Within r2SCAN+rVV10, a gain peak (mostly the O-H stretch of OH bonded to Hf and Zn) in the infrared difference spectrum (after less before, reacting groups only, field normal to the surface, 20 cm-1 line width) of the step Hf-O-H* + ZnEt2 → Hf-O-ZnEt* + C2H6 (earlier: HfCl4 binds at O-H and loses Cl as HCl, then H2O replaces the grafted group's Cl with OH, releasing HCl (three times)) on α-cristobalite SiO2(101) with 4.9 single silanols per nm² (1.6 nm² cell) (remark: not checked against measurements; the product may have lower forms) is found to have an IR band strength gained per cell, quoted for a single line with the same peak height of 27 km/mol. A gain peak (mostly the O-H stretch of weakly hydrogen-bonded OH bonded to Ge; the lower in wavenumber of 2 such) in the infrared difference spectrum (after less before, reacting groups only, field normal to the surface, 20 cm-1 line width) of the step O-H* + SiMe3(NMe2) → O-SiMe3* + HNMe2 on OH/H-terminated Ge(100)-(2×1) (one of each per dimer, all OH on the same side of the dimer row) (1.3 nm² cell) was studied in r2SCAN+rVV10 (remark: not checked against measurements; the product may have lower forms), where its IR band strength gained per cell, quoted for a single line with the same peak height equals 6.5 km/mol. A gain peak (mostly the symmetric C-H stretch of CH3 bonded to N) in the infrared difference spectrum (after less before, reacting groups only, field normal to the surface, 20 cm-1 line width) of the step HfCp(NMe2)3 → Hf(C5H5)(NMe2)2* + NMe2* on p(2×2) buckled-dimer reconstruction of clean Si(100) (1.2 nm² cell) was studied in r2SCAN+rVV10 (remark: not checked against measurements; the product may have lower forms), where its IR band strength gained per cell, quoted for a single line with the same peak height equals 62 km/mol. Within r2SCAN+rVV10, a gain peak (mostly the antisymmetric deformation of CH3 bonded to C) in the infrared difference spectrum (after less before, reacting groups only, field normal to the surface, 20 cm-1 line width) of the step AlMe2(OiPr) → AlMe(OiPr)* + Me* on bare Ru(0001) (1.0 nm² cell) (remark: not checked against measurements; the product may have lower forms) is found to have an IR band strength gained per cell, quoted for a single line with the same peak height of 2.1 km/mol.